First-principles data

Compound; Symmetry; Case; Method; Remark; Result
RhNiCuGa(1 1 0) slab; F-43m, no. 216; 10.2 Å slab; HISS; -; density of electronic states g(E) within roughly 0.2 eV on either side of the Fermi level 0.244 states/eV per atom
Hf4ZrC5(1 1 0) slab; I4/m, no. 87; 20.7 Å slab; HSEsol; -; density of electronic states g(E) within roughly 0.2 eV on either side of the Fermi level 0.089 states/eV per atom
Ni2Ag2In5Bi; P3m1; (11-20) surface, 4.5 Å film; HISS; doubtful; density of electronic states g(E) within roughly 0.2 eV on either side of the Fermi level 0.355 states/eV per atom
CeIr2Ge2(1 0 0) slab; P4/nmm, no. 129; 4.2 Å slab; r²SCAN; -; "density of electronic states g(E) within roughly 0.2 eV on either side of the Fermi level 0.593 states/eV per atom; spin polarisation in the vicinity of the Fermi level 32.18 %; largest on-site spin moment 0.573 μB"
WCr2; I4/mmm; (001) surface, 4.4 Å film; GGA-PBEsol; -; "density of electronic states g(E) within roughly 0.2 eV on either side of the Fermi level 1.432 states/eV per atom; spin polarisation in the vicinity of the Fermi level 28.14 %; largest on-site spin moment 2.547 μB"
Ta6W5Ru; Immm; (001) surface, 13.6 Å film; N12; -; density of electronic states g(E) within roughly 0.2 eV on either side of the Fermi level 0.694 states/eV per atom
Ti2TaGe(1 1 0) slab; P4/mmm, no. 123; 7.0 Å slab; r²SCAN; -; density of electronic states g(E) within roughly 0.2 eV on either side of the Fermi level 0.904 states/eV per atom
La2AgCu(1 1 0) slab; Pmc2_1, no. 26; 7.3 Å slab; WC; -; density of electronic states g(E) within roughly 0.2 eV on either side of the Fermi level 1.165 states/eV per atom
Ti4GaSn(11-20) slab; P-6m2, no. 187; 9.2 Å slab; HSE; -; density of electronic states g(E) within roughly 0.2 eV on either side of the Fermi level 0.666 states/eV per atom
PtFeO2; R-3m; (11-20) surface, 6.9 Å film; r²SCAN; doubtful; density of electronic states g(E) within roughly 0.2 eV on either side of the Fermi level 0.473 states/eV per atom
La3NiSn(10-10) slab; P6_3/mmc, no. 194; 19.2 Å slab; r2SCAN+rVV10; -; density of electronic states g(E) within roughly 0.2 eV on either side of the Fermi level 1.023 states/eV per atom
Zr2SbP(11-20) slab; P6_3/mmc, no. 194; 7.6 Å slab; HSE; -; density of electronic states g(E) within roughly 0.2 eV on either side of the Fermi level 0.402 states/eV per atom
Ba2Pt3Zn6(10-10) slab; P-62m, no. 189; 13.5 Å slab; HISS; -; density of electronic states g(E) within roughly 0.2 eV on either side of the Fermi level 0.342 states/eV per atom
Sr5AgZn4(1 0 1) slab; P4/mmm, no. 123; 3.7 Å slab; r²SCAN; -; density of electronic states g(E) within roughly 0.2 eV on either side of the Fermi level 0.961 states/eV per atom
WB4(10-10) slab; P6_3/mmc, no. 194; 5.1 Å slab; GGA-PBEsol; -; density of electronic states g(E) within roughly 0.2 eV on either side of the Fermi level 0.301 states/eV per atom
FeZn2; I41/amd; (001) surface, 21.8 Å film; GGA-PBEsol; -; "density of electronic states g(E) within roughly 0.2 eV on either side of the Fermi level 0.602 states/eV per atom; spin polarisation in the vicinity of the Fermi level -46.11 %; largest on-site spin moment 2.292 μB"
RhPt; P4/nmm; (001) surface, 7.7 Å film; GGA-PBEsol; -; density of electronic states g(E) within roughly 0.2 eV on either side of the Fermi level 1.233 states/eV per atom
Y4RhNi(0 1 0) slab; C2/c, no. 15; 13.1 Å slab; r2SCAN+rVV10; -; density of electronic states g(E) within roughly 0.2 eV on either side of the Fermi level 1.018 states/eV per atom
Al(0 0 1) slab; P4_132, no. 213; 5.2 Å slab; GGA-PBEsol; -; density of electronic states g(E) within roughly 0.2 eV on either side of the Fermi level 0.459 states/eV per atom
MgCu5; C2/m, no. 12; -; GGA-PBEsol; -; density of electronic states g(E) within roughly 0.2 eV on either side of the Fermi level 0.316 states/eV per atom
TaNiGa; I4mm, no. 107; -; DFT-LDA; -; "density of electronic states g(E) within roughly 0.2 eV on either side of the Fermi level 0.528 states/eV per atom; ⟨vF⟩ 4.659 10⁵ m/s"
NbNiAl2; I-4m2, no. 119; -; GGA-PBEsol; -; "density of electronic states g(E) within roughly 0.2 eV on either side of the Fermi level 0.855 states/eV per atom; ⟨vF⟩ 2.905 10⁵ m/s"
MgRu2Ge2(1 0 0) slab; I4/mmm, no. 139; 4.2 Å slab; GGA-PBEsol; doubtful; density of electronic states g(E) within roughly 0.2 eV on either side of the Fermi level 1.132 states/eV per atom
MAX-phase Nb2GaC(11-20) slab; -; 7.8 Å slab; HSE; -; density of electronic states g(E) within roughly 0.2 eV on either side of the Fermi level 0.454 states/eV per atom